r2SCAN run on a-In–Ga–Zn–O with cation ratio In:Ga:Zn = 4:1:1, In atom (with a share of the trapped electrons; neighbours O at 2.17, 2.20, 2.23 and 2.37 Å; nearest metal In at 2.81 Å; 2.63 Å from the defect) at interstitial H (charge -1; as a hydroxyl; nearest metals In at 2.6 Å, In at 2.6 Å, In at 2.7 Å, Ga at 3.1 Å and In at 3.1 Å) (remark: not checked against measurements; a learned potential made the glass; metals trap two of the electrons, and in HSE06 such forms are almost never as stable as charge +1; includes a lasting rearrangement of the glass; without the cell's charged background, about 0.2 eV higher per unit of positive charge; with the core hole its sign may differ) finished: initial-state In 1s core-level binding energy shift relative to the In average in the defect-free film = 0.88 eV, ΔEB(In 1s, initial state) with respect to the same site in the defect-free cell = 0.98 eV
r2SCAN run on indium zinc oxide (amorphous, 5 In per 1 Zn), In atom (bonded to 5 O; 2.20 Å from the defect) at an O vacancy holding one H (charge +1; as H on metal; the missing O was bonded to 4 In; nearest metals In at 2.1 Å, In at 2.2 Å, In at 2.2 Å, In at 2.4 Å and In at 3.8 Å) (remark: not checked against measurements; a learned potential made the glass; includes a lasting rearrangement of the glass; without the cell's charged background, about 0.2 eV higher per unit of positive charge; with the core hole its sign may differ) finished: initial-state In 1s core-level binding energy shift relative to the In average in the defect-free film = 0.27 eV, ΔEB(In 1s, initial state) with respect to the same site in the defect-free cell = -0.26 eV
r2SCAN run on a-In–Ga–Zn–O with cation ratio In:Ga:Zn = 1:1:2, In atom (bonded to 5 O and 1 H; to 5 O without the defect; 1.87 Å from the defect) at interstitial H (charge -1; as H on metal; nearest metals Ga at 1.7 Å, In at 1.9 Å, Zn at 2.8 Å, Zn at 2.9 Å and Zn at 3.2 Å) (remark: not checked against measurements; a learned potential made the glass; usually not the lowest form at this charge; without the cell's charged background, about 0.2 eV higher per unit of positive charge; with the core hole its sign may differ) finished: initial-state In 1s core-level binding energy shift relative to the In average in the defect-free film = -0.52 eV, ΔEB(In 1s, initial state) with respect to the same site in the defect-free cell = -0.44 eV
r2SCAN run on a-In–Ga–Zn–O with cation ratio In:Ga:Zn = 2:3:1, In atom (bonded to 6 O; to 5 O without the defect; 3.58 Å from the defect) at interstitial H (charge +1; as a hydroxyl; nearest metals Ga at 2.5 Å, In at 2.6 Å, In at 2.6 Å, In at 2.8 Å and Zn at 3.2 Å) (remark: not checked against measurements; a learned potential made the glass; includes a lasting rearrangement of the glass; without the cell's charged background, about 0.2 eV higher per unit of positive charge; with the core hole its sign may differ) finished: initial-state In 1s core-level binding energy shift relative to the In average in the defect-free film = 0.00 eV, ΔEB(In 1s, initial state) with respect to the same site in the defect-free cell = -0.07 eV
r2SCAN run on indium gallium oxide (amorphous, 3 In per 1 Ga), In atom (bonded to 6 O; 2.81 Å from the defect) at interstitial H (charge -1; as a hydroxyl; nearest metals In at 2.4 Å, Ga at 2.6 Å, In at 2.6 Å, In at 2.7 Å and In at 2.8 Å) (remark: not checked against measurements; a learned potential made the glass; it may ionize in a larger cell; metals trap two of the electrons, and in HSE06 such forms are almost never as stable as charge +1; without the cell's charged background, about 0.2 eV higher per unit of positive charge; with the core hole its sign may differ) finished: initial-state In 1s core-level binding energy shift relative to the In average in the defect-free film = -0.41 eV, ΔEB(In 1s, initial state) with respect to the same site in the defect-free cell = -0.06 eV
r2SCAN run on amorphous In-Ga oxide (In:Ga = 1:5), In atom (with a share of the trapped electrons; neighbours O at 2.09, 2.20 and 2.21 Å; nearest metal In at 2.80 Å; 2.71 Å from the defect) at interstitial H (charge -1; as a hydroxyl; nearest metals Ga at 2.3 Å, Ga at 2.6 Å, In at 2.7 Å, Ga at 2.8 Å and Ga at 3.1 Å) (remark: not checked against measurements; a learned potential made the glass; metals trap two of the electrons, and in HSE06 such forms are almost never as stable as charge +1; without the cell's charged background, about 0.2 eV higher per unit of positive charge; with the core hole its sign may differ) finished: initial-state In 1s core-level binding energy shift relative to the In average in the defect-free film = 0.04 eV, ΔEB(In 1s, initial state) with respect to the same site in the defect-free cell = -0.12 eV
r2SCAN run on amorphous form of In2O3, In atom (bonded to 5 O; to 6 O without the defect; 2.89 Å from the defect) at an O vacancy holding two H (charge +2; as one H on metal and a hydroxyl; the missing O was bonded to 3 In; nearest metals In at 2.2 Å, In at 2.3 Å, In at 2.4 Å, In at 3.2 Å and In at 3.2 Å) (remark: not checked against measurements; a learned potential made the glass; without the cell's charged background, about 0.2 eV higher per unit of positive charge; with the core hole its sign may differ) finished: initial-state In 1s core-level binding energy shift relative to the In average in the defect-free film = 0.31 eV, ΔEB(In 1s, initial state) with respect to the same site in the defect-free cell = 0.47 eV
r2SCAN run on amorphous In-Ga-Zn oxide (In:Ga:Zn = 5:1:6), In atom (bonded to 6 O; 3.90 Å from the defect) at an O vacancy (charge +2; the missing O was bonded to 1 In and 2 Zn; nearest metals In at 2.2 Å, Zn at 2.7 Å, Zn at 2.8 Å, Zn at 2.8 Å and Zn at 3.0 Å) (remark: not checked against measurements; a learned potential made the glass; includes a lasting rearrangement of the glass; without the cell's charged background, about 0.2 eV higher per unit of positive charge; with the core hole its sign may differ) finished: initial-state In 1s core-level binding energy shift relative to the In average in the defect-free film = -0.69 eV, ΔEB(In 1s, initial state) with respect to the same site in the defect-free cell = -0.30 eV
r2SCAN run on indium gallium oxide (amorphous, 1 In per 1 Ga), In atom (bonded to 4 O; to 5 O without the defect; 2.47 Å from the defect) at an O vacancy (charge +2; the missing O was bonded to 1 In and 2 Ga; nearest metals Ga at 2.2 Å, Ga at 2.3 Å, In at 2.5 Å, Ga at 2.8 Å and Ga at 3.6 Å) (remark: not checked against measurements; a learned potential made the glass; without the cell's charged background, about 0.2 eV higher per unit of positive charge; with the core hole its sign may differ) finished: initial-state In 1s core-level binding energy shift relative to the In average in the defect-free film = 0.79 eV, ΔEB(In 1s, initial state) with respect to the same site in the defect-free cell = 0.56 eV
r2SCAN run on a-In–Ga–Zn–O with cation ratio In:Ga:Zn = 4:2:3, In atom (with a share of the trapped electrons; neighbours O at 2.12, 2.15 and 2.26 Å; nearest metal Zn at 2.80 Å; 1.91 Å from the defect) at an O vacancy (charge 0; the missing O was bonded to 2 In and 2 Zn; nearest metals Zn at 1.8 Å, In at 1.9 Å, Zn at 2.1 Å, In at 2.4 Å and Ga at 3.4 Å) (remark: not checked against measurements; a learned potential made the glass; with the core hole its sign may differ) finished: initial-state In 1s core-level binding energy shift relative to the In average in the defect-free film = 0.35 eV, ΔEB(In 1s, initial state) with respect to the same site in the defect-free cell = 0.27 eV
r2SCAN run on indium gallium oxide (amorphous, 1 In per 2 Ga), In atom (bonded to 6 O; to 5 O without the defect; 3.38 Å from the defect) at interstitial H (charge +1; as a hydroxyl; nearest metals Ga at 2.4 Å, In at 2.6 Å, Ga at 3.1 Å, Ga at 3.2 Å and In at 3.2 Å) (remark: not checked against measurements; a learned potential made the glass; includes a lasting rearrangement of the glass; without the cell's charged background, about 0.2 eV higher per unit of positive charge; with the core hole its sign may differ) finished: initial-state In 1s core-level binding energy shift relative to the In average in the defect-free film = 0.20 eV, ΔEB(In 1s, initial state) with respect to the same site in the defect-free cell = -0.02 eV
r2SCAN run on a-In–Ga–Zn–O with cation ratio In:Ga:Zn = 5:1:3, In atom (bonded to 6 O; 3.69 Å from the defect) at an O vacancy (charge +2; the missing O was bonded to 3 In and 1 Zn; nearest metals Zn at 2.2 Å, In at 2.4 Å, In at 2.5 Å, In at 2.6 Å and In at 3.0 Å) (remark: not checked against measurements; a learned potential made the glass; without the cell's charged background, about 0.2 eV higher per unit of positive charge; with the core hole its sign may differ) finished: initial-state In 1s core-level binding energy shift relative to the In average in the defect-free film = -0.31 eV, ΔEB(In 1s, initial state) with respect to the same site in the defect-free cell = 0.16 eV
r2SCAN run on a-In–Ga–Zn–O with cation ratio In:Ga:Zn = 3:1:1, In atom (bonded to 6 O; 2.88 Å from the defect) at interstitial H (charge -1; as H on metal; nearest metals In at 1.7 Å, Ga at 2.4 Å, Ga at 2.9 Å, In at 2.9 Å and In at 3.2 Å) (remark: not checked against measurements; a learned potential made the glass; usually not the lowest form at this charge; without the cell's charged background, about 0.2 eV higher per unit of positive charge; with the core hole its sign may differ) finished: initial-state In 1s core-level binding energy shift relative to the In average in the defect-free film = 0.02 eV, ΔEB(In 1s, initial state) with respect to the same site in the defect-free cell = 0.21 eV
r2SCAN run on amorphous In-Ga-Zn oxide (In:Ga:Zn = 1:3:6), In atom (bonded to 6 O; 3.59 Å from the defect) at interstitial H (charge -1; as H on metal; nearest metals Zn at 1.7 Å, Zn at 1.8 Å, Zn at 1.9 Å, Zn at 2.4 Å and Ga at 3.1 Å) (remark: not checked against measurements; a learned potential made the glass; usually not the lowest form at this charge; includes a lasting rearrangement of the glass; without the cell's charged background, about 0.2 eV higher per unit of positive charge; with the core hole its sign may differ) finished: initial-state In 1s core-level binding energy shift relative to the In average in the defect-free film = -0.26 eV, ΔEB(In 1s, initial state) with respect to the same site in the defect-free cell = 0.17 eV
r2SCAN run on indium gallium oxide (amorphous, 2 In per 1 Ga), In atom (bonded to 5 O; 3.27 Å from the defect) at an O vacancy holding two H (charge 0; as two H on metals; the missing O was bonded to 1 In and 2 Ga; nearest metals Ga at 2.0 Å, Ga at 2.1 Å, In at 2.4 Å, In at 2.9 Å and Ga at 3.6 Å) (remark: not checked against measurements; a learned potential made the glass; with the core hole its sign may differ) finished: initial-state In 1s core-level binding energy shift relative to the In average in the defect-free film = 0.13 eV, ΔEB(In 1s, initial state) with respect to the same site in the defect-free cell = -0.03 eV
r2SCAN run on low-density a-InGaZnO4 (ρ = 5.24 g/cm³), In atom (bonded to 5 O; 2.84 Å from the defect) at interstitial H (charge +1; as a hydroxyl; nearest metals Zn at 2.4 Å, Zn at 2.4 Å, Zn at 2.7 Å, In at 2.8 Å and Ga at 2.9 Å) (remark: not checked against measurements; a learned potential made the glass; includes a lasting rearrangement of the glass; without the cell's charged background, about 0.2 eV higher per unit of positive charge; with the core hole its sign may differ) finished: initial-state In 1s core-level binding energy shift relative to the In average in the defect-free film = -0.57 eV, ΔEB(In 1s, initial state) with respect to the same site in the defect-free cell = 0.00 eV
r2SCAN run on a-In–Ga–Zn–O with cation ratio In:Ga:Zn = 3:1:2, In atom (bonded to 5 O; 3.44 Å from the defect) at interstitial H (charge +1; as a hydroxyl; nearest metals In at 2.4 Å, In at 2.4 Å, Ga at 2.4 Å, Zn at 2.6 Å and Zn at 3.2 Å) (remark: not checked against measurements; a learned potential made the glass; without the cell's charged background, about 0.2 eV higher per unit of positive charge; with the core hole its sign may differ) finished: initial-state In 1s core-level binding energy shift relative to the In average in the defect-free film = 0.03 eV, ΔEB(In 1s, initial state) with respect to the same site in the defect-free cell = 0.04 eV
r2SCAN run on indium zinc oxide (amorphous, 2 In per 1 Zn), In atom (bonded to 6 O; 3.84 Å from the defect) at an O vacancy (charge +2; the missing O was bonded to 3 In and 1 Zn; nearest metals In at 2.0 Å, Zn at 2.4 Å, In at 2.5 Å, In at 2.6 Å and Zn at 3.2 Å) (remark: not checked against measurements; a learned potential made the glass; without the cell's charged background, about 0.2 eV higher per unit of positive charge; with the core hole its sign may differ) finished: initial-state In 1s core-level binding energy shift relative to the In average in the defect-free film = -0.20 eV, ΔEB(In 1s, initial state) with respect to the same site in the defect-free cell = -0.15 eV
r2SCAN run on a-In–Ga–Zn–O with cation ratio In:Ga:Zn = 10:1:1, In atom (bonded to 5 O; 3.69 Å from the defect) at interstitial H (charge -1; as H on metal; nearest metals Zn at 1.9 Å, Ga at 2.0 Å, In at 2.1 Å, In at 3.1 Å and In at 3.1 Å) (remark: not checked against measurements; a learned potential made the glass; usually not the lowest form at this charge; without the cell's charged background, about 0.2 eV higher per unit of positive charge; with the core hole its sign may differ) finished: initial-state In 1s core-level binding energy shift relative to the In average in the defect-free film = -0.11 eV, ΔEB(In 1s, initial state) with respect to the same site in the defect-free cell = -0.04 eV
r2SCAN run on indium zinc oxide (amorphous, 1 In per 1 Zn), In atom (with a share of the trapped electrons; neighbours O at 2.13, 2.18, 2.18 and 2.31 Å; nearest metal In at 2.78 Å; 2.52 Å from the defect) at interstitial H (charge -1; as a hydroxyl; nearest metals In at 2.5 Å, In at 2.5 Å, In at 2.7 Å, Zn at 2.8 Å and In at 2.9 Å) (remark: not checked against measurements; a learned potential made the glass; it may ionize in a larger cell; metals trap two of the electrons, and in HSE06 such forms are almost never as stable as charge +1; without the cell's charged background, about 0.2 eV higher per unit of positive charge; with the core hole its sign may differ) finished: initial-state In 1s core-level binding energy shift relative to the In average in the defect-free film = 0.29 eV, ΔEB(In 1s, initial state) with respect to the same site in the defect-free cell = 0.39 eV
r2SCAN run on amorphous In-Zn oxide (In:Zn = 1:2), In atom (with a share of the trapped electrons; neighbours O at 2.05, 2.13 and 2.23 Å; nearest metal Zn at 2.63 Å; 3.57 Å from the defect) at interstitial H (charge -1; as a hydroxyl; nearest metals Zn at 2.5 Å, In at 2.8 Å, Zn at 2.9 Å, Zn at 3.1 Å and In at 3.1 Å) (remark: not checked against measurements; a learned potential made the glass; it may ionize in a larger cell; metals trap two of the electrons, and in HSE06 such forms are almost never as stable as charge +1; without the cell's charged background, about 0.2 eV higher per unit of positive charge; with the core hole its sign may differ) finished: initial-state In 1s core-level binding energy shift relative to the In average in the defect-free film = 0.04 eV, ΔEB(In 1s, initial state) with respect to the same site in the defect-free cell = 0.42 eV
r2SCAN run on amorphous In-Zn oxide (In:Zn = 1:3), In atom (bonded to 4 O; to 5 O without the defect; 2.41 Å from the defect) at an O vacancy holding one H (charge +1; as H on metal; the missing O was bonded to 2 In and 2 Zn; nearest metals Zn at 1.9 Å, Zn at 2.2 Å, In at 2.4 Å, In at 2.4 Å and Zn at 3.1 Å) (remark: not checked against measurements; a learned potential made the glass; without the cell's charged background, about 0.2 eV higher per unit of positive charge; with the core hole its sign may differ) finished: initial-state In 1s core-level binding energy shift relative to the In average in the defect-free film = 0.54 eV, ΔEB(In 1s, initial state) with respect to the same site in the defect-free cell = 0.45 eV
r2SCAN run on a-In–Ga–Zn–O with cation ratio In:Ga:Zn = 2:1:3, In atom (bonded to 6 O; to 5 O without the defect; 3.48 Å from the defect) at interstitial H (charge -1; as H on metal; nearest metals Zn at 1.7 Å, Zn at 1.7 Å, Zn at 2.6 Å, Zn at 2.7 Å and Zn at 3.0 Å) (remark: not checked against measurements; a learned potential made the glass; usually not the lowest form at this charge; includes a lasting rearrangement of the glass; without the cell's charged background, about 0.2 eV higher per unit of positive charge; with the core hole its sign may differ) finished: initial-state In 1s core-level binding energy shift relative to the In average in the defect-free film = -0.14 eV, ΔEB(In 1s, initial state) with respect to the same site in the defect-free cell = -0.45 eV
r2SCAN run on a-In–Ga–Zn–O with cation ratio In:Ga:Zn = 1:4:1, In atom (with a share of the trapped electrons; neighbours O at 2.12, 2.20, 2.34 and 2.50 Å; nearest metal Ga at 2.67 Å; 1.83 Å from the defect) at an O vacancy holding one H (charge -1; as H on metal; the missing O was bonded to 1 In, 1 Ga and 1 Zn; nearest metals Ga at 1.5 Å, In at 1.8 Å, Zn at 2.3 Å, In at 3.4 Å and Ga at 3.6 Å) (remark: not checked against measurements; a learned potential made the glass; metals trap two of the electrons, and in HSE06 such forms are almost never as stable as charge +1; without the cell's charged background, about 0.2 eV higher per unit of positive charge; with the core hole its sign may differ) finished: initial-state In 1s core-level binding energy shift relative to the In average in the defect-free film = 0.08 eV, ΔEB(In 1s, initial state) with respect to the same site in the defect-free cell = 0.23 eV